First-principles data

| Crystal | Method | Remark | Result |
|---|---|---|---|
| TiRu(111) [Pm-3m]/CoSi2(111) [Fm-3m] interface | r²SCAN+rVV10 | - | work per unit area to separate the interface into two free surfaces 4.21 J/m2; smallest cross-interface atomic separation 2.20 Å; work function of TiRu minus that of CoSi2 -0.989 eV |
| P63/mmc MoTe2(0001) on R-3m Sb2Te3(0001) | r²SCAN+rVV10 | - | work per unit area to separate the interface into two free surfaces 0.270 J/m2; smallest cross-interface atomic separation 3.76 Å; interfacial dipole -0.0417 eV |
| RuAl2(001) [Fddd]/TlBiS2(0001) [R-3m] interface | r²SCAN+rVV10 | - | work per unit area to separate the interface into two free surfaces 0.873 J/m2; smallest cross-interface atomic separation 2.61 Å; interfacial dipole 1.03 eV |
| AlInN2(100) [Pmc21] [wurtzite (11-20)]/BeTe(110) [F-43m] interface | r²SCAN+rVV10 | - | work per unit area to separate the interface into two free surfaces 1.38 J/m2; smallest cross-interface atomic separation 1.53 Å; interfacial dipole -0.709 eV |
| WSe2(0001) [P63/mmc]/Ge3N4(10-10) [P31c] interface | r²SCAN+rVV10 | - | work per unit area to separate the interface into two free surfaces 0.524 J/m2; smallest cross-interface atomic separation 2.59 Å; interfacial dipole -1.15 eV |
| Sb2Te(0001) [P-3m1]/CaGeN2(110) [I-42d] interface | r²SCAN+rVV10 | this method failed a lab check: work of separation | work per unit area to separate the interface into two free surfaces 0.605 J/m2 |
| SrNbO3(010) [Pnma]/BaMoO3(100) [Pm-3m] interface | r²SCAN+rVV10 | - | work per unit area to separate the interface into two free surfaces 3.26 J/m2; smallest cross-interface atomic separation 2.02 Å; work function of SrNbO3 minus that of BaMoO3 -0.856 eV |
| P63/mmc Nb4AlC3(0001) on F-43m ZnS(110) | r²SCAN+rVV10 | this method failed a lab check: work of separation | work per unit area to separate the interface into two free surfaces 2.31 J/m2 |
| Tl(0001)/X1 oxyorthosilicate-type La2SiO5(100) stack | r²SCAN+rVV10 | this method failed a lab check: a work of adhesion's change between two substrates | reversible work per unit area to separate the interface into two free surfaces 0.610 J/m2; work of adhesion (lesser of the work of separation and twice the metal surface energy) 0.610 J/m2; equilibrium contact angle 72.4 degrees |
| HoTe(100) [Fm-3m]/TiSi2(111) [Fddd] interface | r²SCAN+rVV10 | - | work per unit area to separate the interface into two free surfaces 1.48 J/m2; smallest cross-interface atomic separation 2.82 Å; work function of HoTe minus that of TiSi2 -1.43 eV |
| Al(110) [Fm-3m]/Ca3Ti2O7(100) [Cmc21] interface, coincidence cell 3 | r²SCAN+rVV10 | this method failed a lab check: work of separation | work per unit area to separate the interface into two free surfaces 1.58 J/m2 |
| Ru(0001)/Al-terminated γ-LiAlO2-type LiAlO2(101) stack | r²SCAN+rVV10 | this method failed a lab check: a work of adhesion's change between two substrates | reversible work per unit area to separate the interface into two free surfaces 1.80 J/m2; work of adhesion (lesser of the work of separation and twice the metal surface energy) 1.80 J/m2; equilibrium contact angle 116 degrees |
| Sb(0001) [R-3m]/NiPS3(001) [C2/m] interface | r²SCAN+rVV10 | this method failed a lab check: work of separation | work per unit area to separate the interface into two free surfaces 0.240 J/m2 |
| Au(111) [Fm-3m]/Bi2Se3O10(100) [C2/c] interface, coincidence cell 2 | r²SCAN+rVV10 | this method failed a lab check: work of separation | work per unit area to separate the interface into two free surfaces 0.279 J/m2 |
| SnSb2Te4(0001) [R-3m]/ZrO2(111) [Fm-3m] interface | r²SCAN+rVV10 | - | work per unit area to separate the interface into two free surfaces 0.310 J/m2; smallest cross-interface atomic separation 3.29 Å; interfacial dipole -0.0418 eV |
| YMg(110) [Pm-3m]/Ti2AlC(0001) [P63/mmc] interface, coincidence cell 2 | r²SCAN+rVV10 | - | work per unit area to separate the interface into two free surfaces 2.95 J/m2; smallest cross-interface atomic separation 3.00 Å; work function of YMg minus that of Ti2AlC -1.06 eV |
| HfZrO4(101) [P-1] [baddeleyite (-101)]/CaNb2O4(011) [Pbcm] interface | r²SCAN+rVV10 | - | work per unit area to separate the interface into two free surfaces 2.81 J/m2; smallest cross-interface atomic separation 1.97 Å; interfacial dipole -0.110 eV |
| YB6(111) [Pm-3m]/CaGa4O7(110) [C2/c] interface | r²SCAN+rVV10 | this method failed a lab check: work of separation | work per unit area to separate the interface into two free surfaces 1.59 J/m2 |
| Nb5Se4(110) [I4/m]/InSbS3(001) [Pnma] interface | r²SCAN+rVV10 | this method failed a lab check: work of separation | work per unit area to separate the interface into two free surfaces 0.446 J/m2 |
| Cu(100) [Fm-3m]/BiVO4(010) [Pbcn] interface | r²SCAN+rVV10 | this method failed a lab check: work of separation | work per unit area to separate the interface into two free surfaces 1.07 J/m2 |
| Fm-3m KI(100) on I-42d SiO2(001) | r²SCAN+rVV10 | - | work per unit area to separate the interface into two free surfaces 1.01 J/m2; smallest cross-interface atomic separation 2.57 Å; interfacial dipole -2.40 eV |
| YP(100) [Fm-3m]/Au(100) [Fm-3m] interface | r²SCAN+rVV10 | - | work per unit area to separate the interface into two free surfaces 1.73 J/m2; smallest cross-interface atomic separation 2.49 Å; work function of YP minus that of Au -1.07 eV |
| Ag(001)/shcherbinaite-type V2O5(001) stack | r²SCAN+rVV10 | this method failed a lab check: a work of adhesion's change between two substrates | reversible work per unit area to separate the interface into two free surfaces 0.820 J/m2; work of adhesion (lesser of the work of separation and twice the metal surface energy) 0.815 J/m2; equilibrium contact angle 112 degrees |
| Pb(100) [Fm-3m]/TiSi2(010) [Fddd] interface | r²SCAN+rVV10 | - | work per unit area to separate the interface into two free surfaces 1.44 J/m2; smallest cross-interface atomic separation 2.81 Å; work function of Pb minus that of TiSi2 -0.522 eV |